Computed values

Ca₂Rh₃In (P6₃/mmc, No. 194) by r²SCAN -> calculated VBM–CBM gap 0.0 eV
LiBiSe2 (P3m1) by HSE -> calculated VBM–CBM gap 1.9 eV
Ba3V2Se8 (I-43d) by r²SCAN -> calculated VBM–CBM gap 1.4 eV
Ba₃Pb₂Be₄Ti₄O₁₇ (C2, No. 5) by HSE -> calculated VBM–CBM gap 3.6 eV